Simulation summary

[BLYP] NaLiScSbS₄ (P2/m): energy of mixing ΔE_mix (reference states: Na₂ScSbS₄ and Li₂ScSbS₄, both in space group P2/m) = -3.608 meV atom⁻¹